Simulation summary

LAK on r2SCAN geometries run on α-Ga2O3 (R-3c) with H on 2.08% of the O sites (1.3×10²¹ cm⁻³), periodic array of neutral dopants, at the undoped r2SCAN lattice, no spin-orbit coupling (remark: the same calculation in HSE06 missed its lab check; the Fermi level is uncertain) finished: Fermi level above the valence band edge = 4.901 eV
r2SCAN+rVV10 run on adsorbate-free Mo(110), band of the scissor of NH2 bonded to Mo and N (one mode per cell) at the reacting site after the step N2H4 → NHNH2* + H* (N2H4 dissociates at a bond to H), supercell cross-section 1.1 nm² (remark: not checked against measurements; the product may have lower forms) finished: infrared intensity (per cell, field normal to the surface) = 21 km/mol
DFT-r2SCAN run on a-InGaZnO (In:Ga:Zn = 2:1:2), Ga atom (bonded to 4 O; to 5 O without the defect; 3.29 Å from the defect) at interstitial H (charge -1; as a hydroxyl; nearest metals Zn at 2.3 Å, Zn at 2.4 Å, In at 2.4 Å, Zn at 2.5 Å and Ga at 3.3 Å) (remark: such values missed their lab check; a learned potential made the glass; it may ionize in a larger cell; metals trap two of the electrons, and in HSE06 such forms are almost never as stable as charge +1) finished: quadrupole coupling C_Q of ⁷¹Ga = 12.2 MHz, field-gradient asymmetry η = 0.33
DFT-r2SCAN run on monoclinic (P21/c) ZrO2 with La on 6.25% and Sc on 6.25% of cation sites and compensating vacancies on 3.12% of O sites, σ = 0, single SQS configuration, Zr28La2Sc2O62 (remark: not checked against measurements) finished: mean optical permittivity = 4.76
DFT-HSE06 run on F_O defect in a-Ga-Zn-O (Ga/Zn = 5/1), at the oxygen site bound to gallium at 1.90 and 1.92 Å and to zinc at 2.01 and 2.12 Å prior to defect formation (remark: a learned potential made the glass; not checked against measurements; one site in one model; one of its charges may have a lower form; includes a lasting rearrangement of the glass) finished: transition level below conduction band (+1/-1) = -0.40 eV
DFT-HSE06 run on monoclinic HfO2 (P21/c, #14), Li_i-Ti_Hf associate, overall spin moment 0 μB when the defect charge is +1, 1 μB when it is 0 (remark: such barriers missed their lab check, and real ones can be far lower) finished: Marcus capture barrier (electron capture at charge +1) = 0.39 eV
DFT-HSE06 run on zinc-blende InP (F-43m), C on P's site next to a vacancy of P, charge +1, spin 1/2, about Cs symmetry, nucleus: P with 4 In at 2.54 to 2.59 Å, 2.54 Å from the atom with the most spin, mean of 2 alike (remark: this charge is never the stable one) finished: net spin on the atom (in its Voronoi cell) = 0.028 electrons, net s spin on the atom (in its PAW sphere) = 0.001 electrons, net p spin on the atom (in its PAW sphere) = 0.011 electrons, net d spin on the atom (in its PAW sphere) = 0.001 electrons
RPBE run on diffusion of the pair of substitutional Co and a vacancy on Si sites along the (114)[1-10] symmetric tilt grain boundary in C11b MoSi2 (remark: not checked against measurements; may be too low, as the bulk's cell is small) finished: migration barrier in the easiest direction minus the bulk's, plus the segregation energy = -3.62 eV
DFT-r2SCAN run on amorphous InGaZnO4 (cooled at 3 K/ps), Ga atom (bonded to 4 O; 3.86 Å from the defect) at an O vacancy with one H 3.7 Å away (charge -1; as H on metal; the missing O was bonded to 1 In, 1 Ga and 2 Zn; the metals nearest to the vacant site are Ga at 1.2 Å, Ga at 1.7 Å, Ga at 2.8 Å, Zn at 3.0 Å and In at 3.3 Å) (remark: such values missed their lab check; a learned potential made the glass; it may ionize in a larger cell; metals trap two of the electrons, and in HSE06 such forms are almost never as stable as charge +1; the sign means little, as η is near 1) finished: quadrupole coupling C_Q of ⁷¹Ga = -10.9 MHz, field-gradient asymmetry η = 0.93
DFT-PBEsol run on H-saturated Si0.5Ge0.5(100)-(2×1) with one H per dimerized surface atom, band of the antisymmetric Hf-N stretch of N bonded to two C and Hf (mixed with the rock of CH3 bonded to N; symmetric N-C stretch of CH3 bonded to N; 2 modes per cell) at the reacting site after the step Si-H* + Hf(NMe2)4 → Si-Hf(NMe2)3* + HNMe2, supercell cross-section 1.2 nm² (remark: one random arrangement of the alloy; the product may have lower forms) finished: mean length of the stretching bonds = 2.005 Å
PBEsol on r2SCAN geometries run on Ni2Si (Pnma, #62), V impurity, chemical-potential range limited by precipitation of the pure elements or by vacancies forming spontaneously, without other compounds as competing phases (remark: not checked against measurements) finished: equilibrium activation energy of diffusion as an interstitial, from its most stable site (Ni-rich) = 4.91 eV, equilibrium activation energy of diffusion as an interstitial, from its most stable site (Si-rich) = 4.90 eV
r2SCAN+rVV10 run on rhombohedral Bi2Te3, point defect Y_Bi finished: distance from the Y atom to its nearest neighbour, Te (charge 0) = 3.10 Å, displacement of the Y atom from the lattice site (charge 0) = 0.16 Å